Relaxed structures from a DFT study of As on C's site next to Be on C's site in C (Fd-3m)

They can include metastable forms and reference structures, such as a clean host or a free molecule. Learned potentials proposed many of the starting structures, and made any amorphous part.

A periodic cell (AsBeC254, charge +1), relaxed in HSE06:
256
Lattice="-7.0907 7.0907 7.0907 7.0907 -7.0907 7.0907 7.0907 7.0907 -7.0907" pbc="T T T"
C 5.317 7.09 -5.313
C 4.432 6.203 -4.428
C 3.546 3.546 -3.545
C 5.318 5.317 -3.544
C 3.547 7.091 -3.544
C 2.661 2.662 -2.659
C 4.432 4.431 -2.659
C 7.986 4.419 -2.671
C 2.661 6.205 -2.658
C 6.207 6.202 -2.66
C 4.432 7.977 -2.659
C 3.546 1.778 -1.776
C 1.778 3.546 -1.768
C 5.318 3.546 -1.773
C 8.865 3.528 -1.774
C 3.546 5.317 -1.773
C 7.097 5.313 -1.777
C 5.318 7.089 -1.773
C 3.543 8.864 -1.776
C 2.661 0.897 -0.892
C 6.199 0.888 -0.886
C 9.744 0.856 -0.853
C 0.902 2.66 -0.869
C 4.432 2.662 -0.887
C 7.972 2.651 -0.881
C 2.661 4.432 -0.885
C 6.207 4.43 -0.888
C 0.891 6.207 -0.883
C 4.431 6.201 -0.889
C 2.651 7.978 -0.895
C 0.001 -0.001 0.006
C 3.544 0.019 -0.016
C 7.091 0.005 -0.001
C 10.635 -0.017 0.02
C 1.78 1.776 0.007
C 5.317 1.777 0
C 8.861 1.767 0.01
C 0.016 3.546 0.02
C 3.547 3.546 0.001
C 7.09 3.544 0.001
C 1.773 5.314 0.002
C 5.318 5.318 -0.001
C 3.53 7.08 -0.01
C 1.743 8.862 -0.026
C 2.608 9.746 0.848
C 2.653 -0.853 0.857
C 6.209 -0.873 0.882
C 9.752 -0.893 0.897
C 13.29 -0.887 0.889
C 0.886 0.891 0.889
C 4.431 0.894 0.883
C 7.976 0.888 0.891
C 11.522 0.883 0.895
C -0.883 2.658 0.895
C 2.663 2.661 0.891
C 6.204 2.661 0.887
C 9.75 2.658 0.89
C 0.892 4.429 0.897
C 4.432 4.431 0.887
C 7.979 4.43 0.883
C -0.889 6.204 0.891
C 2.651 6.196 0.888
C 6.205 6.203 0.886
C 0.872 7.972 0.882
C 4.41 7.963 0.872
C 0.852 11.528 0.857
C 3.393 8.826 1.736
C 1.721 10.646 1.718
C 10.636 -1.777 1.779
C 7.117 -1.744 1.772
C 1.77 0.01 1.768
C 5.322 0.011 1.769
C 8.871 0.006 1.777
C 0 1.773 1.777
C 3.547 1.776 1.774
C 7.091 1.777 1.774
C 10.638 1.773 1.777
C -1.774 3.543 1.777
C 1.776 3.544 1.779
C 5.318 3.546 1.773
C 8.863 3.546 1.773
C -0.007 5.309 1.777
C 3.543 5.314 1.774
C 7.091 5.318 1.773
C 1.743 7.064 1.772
C 5.31 7.081 1.78
C -0.011 8.859 1.769
C -0.011 12.41 1.768
C 9.752 -2.659 2.663
C 6.243 -2.609 2.656
C 0.881 -0.882 2.652
C 4.435 -0.87 2.656
C 7.993 -0.87 2.661
C -0.887 0.886 2.661
C 2.659 0.89 2.658
C 6.207 0.894 2.659
C 9.754 0.891 2.661
C -2.659 2.659 2.661
C 0.887 2.658 2.662
C 4.431 2.66 2.659
C 7.977 2.662 2.659
C -0.891 4.427 2.661
C 2.658 4.429 2.663
C 6.204 4.431 2.658
C 0.869 6.188 2.661
C 4.425 6.198 2.665
C 2.608 7.938 2.656
C -0.895 7.973 2.659
C 0.869 9.746 2.656
C -0.891 11.522 2.658
C 1.774 -1.775 3.529
C 8.869 -1.769 3.547
C -0.001 0 3.545
C 3.548 0.005 3.542
C 7.107 0.019 3.546
C -1.773 1.772 3.547
C 1.773 1.772 3.547
C 5.317 1.776 3.544
C 8.867 1.778 3.545
C -3.546 3.546 3.545
C -0.002 3.543 3.547
C 3.544 3.544 3.546
C 7.089 3.546 3.544
C -1.779 5.314 3.545
C 1.768 5.312 3.547
C 5.317 5.314 3.548
C -0.02 7.074 3.546
C -1.777 8.864 3.544
C -0.005 10.632 3.542
C 7.1 -3.541 3.551
C 5.372 -1.721 3.556
C 3.54 7.081 3.551
C 1.721 8.808 3.556
C 7.985 -2.654 4.437
C 2.671 -0.896 4.42
C 6.234 -0.853 4.437
C 0.888 0.883 4.431
C 4.432 0.89 4.432
C 7.983 0.897 4.43
C -0.887 2.658 4.432
C 2.659 2.658 4.432
C 6.199 2.661 4.427
C 9.749 2.662 4.429
C -2.663 4.431 4.429
C 0.884 4.428 4.432
C 4.428 4.429 4.432
C 7.975 4.432 4.429
C -0.897 6.198 4.43
C 2.653 6.196 4.437
C 6.203 6.196 4.44
C 0.852 7.947 4.437
C -2.661 7.981 4.427
C -0.891 9.748 4.432
C 6.243 -4.435 4.482
C 4.572 -2.595 4.496
C 4.434 7.938 4.482
C 2.595 9.609 4.496
C 7.117 -5.32 5.347
C 3.562 -1.775 5.317
C 7.104 -1.765 5.326
C 1.777 -0.007 5.314
C 5.323 0.01 5.32
C 8.864 0.001 5.315
C 0 1.772 5.318
C 3.544 1.772 5.318
C 7.084 1.776 5.31
C -1.774 3.547 5.315
C 1.773 3.544 5.317
C 5.312 3.544 5.314
C 8.859 3.546 5.312
C -3.547 5.322 5.312
C -0.002 5.317 5.315
C 3.544 5.312 5.322
C 7.089 5.314 5.317
C -5.315 7.092 5.317
C -1.777 7.097 5.31
C 1.764 7.077 5.326
C 5.319 7.064 5.347
C -0.011 8.858 5.32
C 5.372 -3.535 5.37
C 3.534 8.808 5.37
C 6.209 -6.21 6.218
C 4.435 -4.435 6.221
C 2.671 -2.671 6.195
C 6.234 -2.654 6.238
C 0.89 -0.891 6.2
C 4.439 -0.882 6.209
C -0.886 0.885 6.204
C 2.66 0.883 6.202
C 6.202 0.891 6.205
C -2.665 2.665 6.199
C 0.889 2.659 6.201
C 4.428 2.658 6.204
C 7.96 2.66 6.188
C -4.437 4.437 6.196
C -0.888 4.439 6.196
C 2.658 4.428 6.206
C 6.193 4.429 6.199
C -2.661 6.221 6.188
C 0.883 6.199 6.208
C 4.43 6.188 6.222
C 5.322 -5.323 7.102
C 3.548 -3.549 7.096
C 1.777 -1.777 7.084
C 5.323 -1.771 7.101
C 0 0 7.091
C 3.546 0 7.091
C 7.084 -0.001 7.09
C -1.781 1.78 7.082
C 1.772 1.772 7.09
C 5.313 1.773 7.09
C 3.544 3.543 7.092
C 7.071 3.546 7.074
C -3.551 3.55 7.082
C 0.01 3.56 7.081
C -5.326 5.325 7.078
C -1.772 5.347 7.064
C 1.776 5.317 7.093
C 5.314 5.309 7.098
C -2.657 4.482 7.938
C 4.432 -2.66 7.981
C 2.66 -0.889 7.974
C 0.887 0.885 7.976
C 4.429 0.886 7.977
C -0.873 2.68 7.963
C 2.659 2.658 7.978
C 6.196 2.658 7.974
C 0.894 4.439 7.978
C 4.429 4.427 7.982
C -1.736 3.697 8.827
C -3.557 5.369 8.809
C 3.544 -1.774 8.864
C 1.772 -0.001 8.864
C 5.313 -0.001 8.864
C 0.009 1.78 8.871
C 3.544 1.772 8.863
C 1.776 3.547 8.864
C 5.314 3.543 8.865
Be -2.198 2.197 9.288
C -4.496 4.495 9.609
C 2.659 -2.659 9.749
C 4.428 -0.887 9.749
C 2.659 0.886 9.749
C 4.43 2.659 9.75
C 0.889 -0.89 9.75
C -0.873 0.872 9.771
C 0.892 2.665 9.756
As -3.332 3.331 10.423
C 1.773 -1.774 10.636
C 3.544 0.001 10.634
C 1.776 1.773 10.639
C 0.01 -0.011 10.651
C -1.736 1.736 10.788
C 2.658 -0.885 11.52
C 0.894 0.887 11.53
C 0.883 -0.883 13.29

A periodic cell (AsBeC254, net moment 1 μB), relaxed in r2SCAN:
256
Lattice="-7.1201 7.1201 7.1201 7.1201 -7.1201 7.1201 7.1201 7.1201 -7.1201" pbc="T T T"
C 5.339 7.119 -5.338
C 4.45 6.228 -4.449
C 5.339 5.339 -3.561
C 3.562 7.12 -3.56
C 2.673 2.671 -2.672
C 4.45 4.447 -2.673
C 8.006 4.444 -2.675
C 2.673 6.228 -2.672
C 6.229 6.229 -2.672
C 4.451 8.009 -2.671
C 3.561 1.784 -1.785
C 8.876 3.544 -1.756
C 1.786 3.559 -1.778
C 5.339 3.559 -1.781
C 3.562 5.334 -1.785
C 7.12 5.338 -1.781
C 5.34 7.117 -1.782
C 3.559 8.899 -1.784
C 2.673 0.898 -0.896
C 6.225 0.89 -0.89
C 9.788 0.861 -0.86
C 0.906 2.668 -0.876
C 4.45 2.671 -0.891
C 7.991 2.665 -0.872
C 2.673 4.447 -0.891
C 6.229 4.448 -0.89
C 0.895 6.231 -0.889
C 4.449 6.219 -0.9
C 2.666 8.006 -0.9
C 0.001 -0.002 0.003
C 3.56 0.016 -0.017
C 7.121 0.003 -0.001
C 10.68 -0.017 0.017
C 1.788 1.783 0.005
C 5.339 1.782 0
C 8.897 1.773 0.011
C 0.016 3.559 0.017
C 3.562 3.559 0
C 7.112 3.557 0.008
C 1.782 5.335 0
C 5.34 5.337 -0.002
C 3.556 7.099 -0.02
C 1.756 8.9 -0.026
C 2.668 -0.861 0.861
C 6.235 -0.881 0.885
C 9.793 -0.897 0.898
C 13.345 -0.891 0.89
C 0.89 0.894 0.89
C 4.45 0.896 0.887
C 8.01 0.89 0.895
C 11.57 0.886 0.896
C -0.887 2.669 0.896
C 2.675 2.67 0.893
C 6.226 2.67 0.894
C 9.79 2.668 0.895
C 0.896 4.446 0.898
C 4.451 4.448 0.89
C 8.01 4.448 0.891
C -0.891 6.229 0.895
C 2.666 6.219 0.887
C 6.23 6.227 0.89
C 0.88 8.004 0.885
C 4.43 7.985 0.866
C 2.636 9.776 0.855
C 0.86 11.571 0.861
C 3.442 8.821 1.701
C 1.734 10.689 1.731
C 7.146 -1.757 1.78
C 10.681 -1.785 1.784
C 1.777 0.011 1.774
C 5.344 0.008 1.776
C 8.908 0.004 1.783
C 0 1.781 1.782
C 3.562 1.783 1.78
C 7.12 1.782 1.781
C 10.682 1.779 1.783
C -1.78 3.557 1.783
C 1.784 3.559 1.784
C 5.339 3.559 1.781
C 8.901 3.559 1.781
C -0.005 5.331 1.783
C 3.559 5.336 1.779
C 7.122 5.337 1.78
C -1.783 7.119 1.781
C 1.756 7.094 1.78
C 5.338 7.111 1.782
C -0.008 8.896 1.776
C -0.012 12.463 1.774
C 9.793 -2.672 2.671
C 6.264 -2.637 2.657
C 0.871 -0.872 2.666
C 4.452 -0.876 2.667
C 8.026 -0.877 2.669
C -0.894 0.893 2.671
C 2.67 0.894 2.668
C 6.233 0.896 2.67
C 9.795 0.893 2.671
C -2.67 2.669 2.671
C 0.891 2.669 2.671
C 4.45 2.671 2.67
C 8.011 2.671 2.67
C -0.893 4.445 2.671
C 2.671 4.447 2.671
C 6.23 4.448 2.669
C 0.876 6.213 2.669
C 4.448 6.224 2.671
C -0.896 8.006 2.67
C 2.636 7.975 2.656
C 0.875 9.787 2.667
C -0.895 11.57 2.668
C 1.756 -1.757 3.545
C 7.128 -3.56 3.561
C 8.906 -1.779 3.56
C 5.388 -1.735 3.57
C -0.008 0.007 3.558
C 3.562 0.006 3.558
C 7.137 0.016 3.56
C -1.781 1.78 3.56
C 1.781 1.78 3.559
C 5.34 1.783 3.558
C 8.904 1.784 3.559
C -3.559 3.558 3.559
C 0 3.557 3.56
C 3.561 3.558 3.559
C 7.12 3.559 3.558
C -1.784 5.335 3.559
C 1.778 5.333 3.56
C 5.341 5.336 3.56
C -0.017 7.103 3.56
C 3.559 7.111 3.561
C -1.783 8.899 3.558
C 1.734 8.851 3.57
C -3.559 10.678 3.559
C -0.007 10.677 3.558
C 2.675 -0.887 4.445
C 0.89 0.89 4.448
C 8.016 0.898 4.446
C -0.89 2.669 4.449
C 2.673 2.669 4.447
C 6.227 2.67 4.445
C 9.791 2.671 4.447
C -2.671 4.448 4.447
C 0.891 4.447 4.448
C 4.449 4.447 4.449
C 8.011 4.447 4.447
C -4.448 6.228 4.447
C -0.898 6.223 4.446
C -2.671 8.013 4.445
C 6.264 -4.464 4.483
C 8.017 -2.669 4.451
C 6.259 -0.861 4.452
C 4.452 0.894 4.45
C 2.668 6.222 4.451
C 6.233 6.219 4.454
C 0.86 7.981 4.452
C 4.463 7.975 4.483
C -0.895 9.788 4.45
C 4.575 -2.57 4.551
C 2.569 9.665 4.551
C 7.134 -1.775 5.345
C 1.781 -0.001 5.339
C 5.346 0.011 5.343
C 8.902 0 5.335
C 0.002 1.78 5.338
C 3.56 1.78 5.339
C 7.115 1.783 5.332
C -1.78 3.56 5.336
C 1.785 3.558 5.335
C 5.336 3.559 5.336
C 8.898 3.559 5.334
C -3.56 5.341 5.334
C -0.001 5.337 5.335
C 3.56 5.333 5.342
C 7.119 5.335 5.338
C -5.336 7.12 5.338
C -1.784 7.124 5.332
C 1.775 7.106 5.345
C -0.012 8.894 5.343
C 7.146 -5.34 5.364
C 5.388 -3.551 5.386
C 3.575 -1.757 5.364
C 5.34 7.094 5.364
C 3.55 8.851 5.386
C 6.235 -6.236 6.239
C 4.452 -4.453 6.245
C 2.675 -2.676 6.233
C 0.892 -0.892 6.228
C 4.454 -0.872 6.248
C -0.89 0.889 6.228
C 2.672 0.89 6.23
C 6.229 0.894 6.23
C -2.672 2.671 6.225
C 0.9 2.67 6.22
C 4.449 2.669 6.229
C 7.996 2.668 6.214
C 2.672 4.447 6.229
C 6.222 4.446 6.224
C -4.452 4.451 6.223
C -0.887 4.454 6.22
C -2.669 6.243 6.214
C 0.888 6.224 6.231
C 4.451 6.213 6.244
C 6.259 -2.669 6.26
C 5.344 -5.345 7.128
C 3.562 -3.563 7.127
C 1.781 -1.782 7.12
C 5.346 -1.777 7.131
C 0 -0.001 7.12
C 3.562 0.007 7.128
C 7.117 -0.002 7.119
C -1.782 1.781 7.111
C 1.782 1.78 7.118
C 5.337 1.781 7.12
C -3.561 3.56 7.111
C 0.02 3.563 7.1
C 3.56 3.557 7.12
C 7.103 3.559 7.103
C -5.345 5.345 7.106
C 1.784 5.337 7.121
C 5.336 5.331 7.125
C -1.78 5.363 7.094
C 4.452 -2.671 8.015
C 2.672 -0.891 8.011
C 0.892 0.889 8.01
C 4.449 0.893 8.014
C -0.866 2.689 7.986
C 2.671 2.669 8.01
C 6.224 2.669 8.007
C 4.449 4.445 8.013
C -2.657 4.483 7.975
C 0.9 4.454 8.007
C -1.702 3.677 8.822
C 3.56 -1.782 8.901
C 1.782 -0.003 8.9
C 0.008 1.781 8.902
C 3.56 1.78 8.901
C 1.784 3.56 8.899
C 5.337 3.557 8.9
C -3.57 5.385 8.851
Be -2.367 2.366 9.487
C -4.551 4.55 9.665
C 2.673 -2.673 9.79
C 0.9 -0.901 9.791
C 4.449 -0.892 9.79
C -0.866 0.865 9.81
C 2.671 0.889 9.789
C 0.895 2.671 9.791
C 4.449 2.669 9.79
As -3.453 3.453 10.573
C 1.785 -1.786 10.678
C 0.02 -0.021 10.684
C 3.56 -0.001 10.678
C 1.784 1.779 10.68
C -1.702 1.701 10.797
C 0.9 0.886 11.574
C 0.888 -0.889 13.344

A periodic cell (AsBeC254, net moment 1 μB), relaxed in HSE06:
256
Lattice="-7.0907 7.0907 7.0907 7.0907 -7.0907 7.0907 7.0907 7.0907 -7.0907" pbc="T T T"
C 6.203 6.204 -6.203
C 7.089 5.32 -5.317
C 5.318 7.091 -5.317
C 6.203 4.431 -4.432
C 4.433 6.205 -4.431
C 7.087 3.545 -3.544
C 5.318 5.317 -3.547
C 3.55 7.095 -3.546
C 2.663 2.66 -2.658
C 4.433 4.428 -2.663
C 7.967 4.434 -2.654
C 2.668 6.21 -2.662
C 6.203 6.205 -2.661
C 4.433 7.978 -2.661
C 2.659 9.75 -2.659
C 9.715 2.67 -2.624
C 3.546 1.772 -1.773
C 7.085 1.772 -1.77
C 5.317 3.54 -1.777
C 1.784 3.55 -1.769
C 3.549 5.312 -1.781
C 7.086 5.317 -1.774
C 5.318 7.088 -1.778
C 3.545 8.862 -1.775
C 10.587 1.763 -1.726
C 8.837 3.545 -1.748
C 2.66 0.887 -0.886
C 6.202 0.888 -0.887
C 9.721 0.883 -0.856
C 0.905 2.663 -0.868
C 4.432 2.657 -0.887
C 7.961 2.659 -0.872
C 2.664 4.431 -0.886
C 6.201 4.423 -0.892
C 0.888 6.209 -0.884
C 4.431 6.19 -0.902
C 2.656 7.972 -0.895
C -0.001 0.001 0
C 3.546 0.001 -0.002
C 7.089 0.004 0.001
C 10.63 -0.004 0.012
C 1.781 1.774 0.009
C 5.316 1.772 0.001
C 8.847 1.772 0.018
C 3.547 3.542 0.001
C 7.082 3.541 0.006
C 0.003 3.55 0.012
C 1.772 5.314 0
C 5.318 5.3 -0.016
C 3.545 7.066 -0.025
C 1.752 8.859 -0.02
C 2.659 -0.885 0.887
C 6.209 -0.877 0.884
C 9.75 -0.887 0.892
C 0.886 0.887 0.888
C 4.431 0.887 0.887
C 7.971 0.889 0.895
C 11.521 0.886 0.891
C -0.886 2.66 0.891
C 2.663 2.657 0.891
C 6.2 2.658 0.89
C 9.746 2.659 0.893
C 0.886 4.431 0.892
C 4.431 4.425 0.884
C 7.977 4.426 0.887
C -0.889 6.21 0.895
C 2.654 6.195 0.882
C 6.207 6.174 0.858
C 4.42 7.942 0.852
C 0.877 7.972 0.884
C -0.887 9.75 0.887
C 2.635 9.729 0.863
C 0.885 11.522 0.887
C 5.327 7.044 1.724
C 3.467 8.744 1.695
C 3.548 -1.766 1.776
C 10.639 -1.773 1.775
C 7.115 -1.747 1.773
C 1.771 0.001 1.773
C 5.318 0.003 1.773
C 8.868 0.008 1.777
C -0.001 1.772 1.774
C 3.547 1.772 1.774
C 7.086 1.773 1.778
C 10.636 1.774 1.776
C -1.775 3.545 1.776
C 1.773 3.542 1.775
C 5.316 3.542 1.773
C 8.863 3.543 1.776
C -0.008 5.312 1.777
C 3.542 5.309 1.769
C 7.094 5.306 1.768
C -1.773 7.095 1.778
C 1.747 7.066 1.773
C -0.003 8.862 1.773
C -1.773 10.634 1.774
C 1.765 10.633 1.776
C 6.239 -2.625 2.648
C 2.624 7.942 2.648
C 9.756 -2.656 2.659
C 2.635 -2.635 2.679
C 0.876 -0.877 2.661
C 4.433 -0.882 2.661
C 7.991 -0.871 2.659
C -0.889 0.888 2.66
C 2.659 0.887 2.659
C 6.203 0.888 2.661
C 9.753 0.891 2.66
C -2.659 2.659 2.661
C 0.885 2.657 2.659
C 4.431 2.657 2.659
C 7.976 2.659 2.661
C -0.891 4.428 2.66
C 2.656 4.425 2.659
C 6.204 4.427 2.658
C -2.659 6.205 2.661
C 0.87 6.19 2.659
C 4.429 6.19 2.657
C -0.889 7.978 2.661
C -2.658 9.749 2.659
C 0.882 9.748 2.661
C 5.32 -1.765 3.547
C 8.88 -1.756 3.546
C -0.005 0.005 3.544
C 3.545 0.003 3.546
C 7.093 0.005 3.546
C -1.774 1.773 3.545
C 1.773 1.772 3.544
C 5.317 1.773 3.545
C 8.864 1.774 3.546
C -3.544 3.544 3.546
C -0.005 3.54 3.545
C 3.546 3.542 3.544
C 7.09 3.544 3.546
C -1.775 5.317 3.546
C 1.756 5.3 3.546
C 5.316 5.311 3.544
C -3.544 7.091 3.546
C -0.006 7.088 3.546
C -1.773 8.864 3.545
C 1.765 8.861 3.547
C -3.542 10.635 3.544
C 7.137 -3.497 3.555
C 1.752 -1.753 3.55
C 3.497 7.044 3.555
C 3.467 -3.467 3.665
C 8.007 -2.631 4.435
C 2.656 -0.877 4.436
C 6.206 -0.88 4.434
C 0.886 0.888 4.429
C 4.433 0.888 4.431
C 7.976 0.889 4.43
C -0.888 2.657 4.43
C 2.662 2.658 4.427
C 6.202 2.658 4.43
C -2.66 4.431 4.431
C 0.88 4.423 4.429
C 4.43 4.427 4.432
C 7.977 4.43 4.431
C -4.431 6.204 4.431
C -0.889 6.205 4.43
C 2.63 6.174 4.435
C 6.199 6.201 4.427
C -2.659 7.979 4.43
C 0.879 7.975 4.434
C -0.889 9.748 4.431
C 6.305 -4.306 4.533
C 4.42 -2.625 4.467
C 4.306 7.876 4.533
C 7.114 -5.304 5.342
C 7.096 -1.76 5.324
C 3.545 -1.747 5.343
C 1.773 0.004 5.317
C 5.318 0.005 5.321
C 8.864 0.001 5.314
C 0.002 1.772 5.313
C 3.55 1.773 5.314
C 7.085 1.774 5.313
C -1.772 3.545 5.315
C 1.778 3.541 5.31
C 5.318 3.544 5.318
C 8.861 3.545 5.317
C -3.545 5.32 5.317
C -0.002 5.317 5.314
C 3.54 5.306 5.322
C 7.089 5.318 5.317
C -5.318 7.092 5.317
C -1.774 7.095 5.313
C 1.76 7.085 5.324
C 5.303 7.067 5.342
C 5.327 -3.497 5.364
C 6.199 -6.2 6.208
C 4.429 -4.43 6.219
C 2.654 -2.655 6.214
C 6.207 -2.631 6.235
C 0.888 -0.889 6.199
C 4.431 -0.871 6.219
C -0.885 0.884 6.198
C 2.668 0.889 6.198
C 6.203 0.889 6.204
C -2.658 2.657 6.2
C 0.901 2.659 6.189
C 4.433 2.659 6.204
C 7.967 2.657 6.195
C -4.432 4.431 6.203
C -0.882 4.434 6.195
C 2.659 4.426 6.205
C 6.203 4.43 6.205
C -2.658 6.214 6.195
C 0.881 6.202 6.207
C 4.428 6.186 6.223
C 5.316 -5.316 7.098
C 3.542 -3.542 7.099
C 1.772 -1.772 7.095
C 5.318 -1.756 7.108
C 0.005 -0.006 7.078
C 3.549 0.008 7.096
C 7.086 0.001 7.092
C -1.771 1.771 7.083
C 1.79 1.772 7.075
C 5.318 1.774 7.091
C -3.543 3.542 7.084
C 0.024 3.545 7.065
C 3.548 3.543 7.091
C 7.089 3.545 7.089
C -5.318 5.317 7.091
C -1.769 5.338 7.071
C 1.776 5.318 7.09
C 5.316 5.309 7.099
C 0.916 0.883 7.949
C -0.852 2.67 7.943
C 4.431 -2.656 7.984
C 2.664 -0.887 7.978
C 4.433 0.891 7.981
C 2.665 2.659 7.974
C 0.896 4.436 7.973
C 4.433 4.427 7.981
C -2.639 4.455 7.954
C 0.046 1.763 8.815
C -1.654 3.623 8.785
C 3.547 -1.773 8.866
C 1.784 -0.004 8.858
C 3.548 1.774 8.864
C 1.781 3.549 8.86
Be -2.969 2.968 9.44
C -0.786 0.785 9.624
C 0.905 -0.905 9.746
C 2.663 0.886 9.749
C 0.901 2.661 9.748
C 2.663 -2.663 9.751
As -1.883 1.883 10.526
C 1.781 -1.781 10.635
C 0.023 -0.024 10.622
C 1.779 1.774 10.634
C 0.889 0.891 11.518
C 0.885 -0.885 13.294
